Computed values

According to DFT (PBEsol), TaPO5 (P4/nmm) has a lattice constant a of 6.490 Å, a lattice constant c of 3.977 Å, a density of 5.787 g/cm³, a mean distance to the nearest neighbour of 1.626 Å and a shortest distance between two atoms of 1.543 Å.
At the DFT (PBE) level, Co3NiSi8 (I4/mmm) shows a lattice constant a of 5.366 Å and a lattice constant c of 10.75 Å.
At the DFT (PBEsol) level, Sb_Sn in SnSi2Ge3 (Cm) (substituted fraction x = 1/5) shows a lattice constant a of 7.024 Å, a lattice constant b of 12.19 Å, a lattice constant c of 4.038 Å, a mean distance from the doped site to its 4 nearest neighbours of 2.666 Å and a change in volume per atom of 0.311 %.
According to DFT (PBEsol), Mg3Sc (Pm-3m) has a lattice constant a of 4.480 Å, a density of 2.176 g/cm³, a mean distance to the nearest neighbour of 3.168 Å and a shortest distance between two atoms of 3.168 Å.